Computed values

Task: estimate the HSE06 result for interstitial F in a stack of amorphous Ta$_{2}$O$_{5}$ between TiN(001) electrodes with 5.2 extra O per nm² (2.0 angstrom from the electrode's outer atomic plane at interface no. 1, 8.6×10¹³ per square centimetre) (remark: one site in one model; only its sign was checked against measurements).
Answer: electron barrier shift (positive for an increase in effective work function) 0.17 eV